Crystal, Case, Method, "Mean distance from Al to 4 Si neighbours (for the defect's Al, 64-site cell, one k-point) [Å]"
elemental silicon (Si), "Al at an interstitial site (Al(i)), +2 charge state, T_d symmetry", HSE06 at r2SCAN's lattice, 2.478